r2SCAN meta-GGA run on CaNd6Se8 [Fm-3m] finished: shear modulus = 38 GPa, Young's modulus = 96 GPa
QSGW with the vertex run on AlSiP [R3m] finished: band gap by QSGW with the vertex = 1.97 eV, least direct gap by QSGW with the vertex = 2.78 eV
rev-vdW-DF2 run on Cu2MoSe4 [I-42m, tetragonal] finished: density = 5.48 g/cm³, energy above competing phases = 57 meV/atom
HSE06 hybrid DFT run on AsPO5 [P212121] finished: computed band gap = 4.69 eV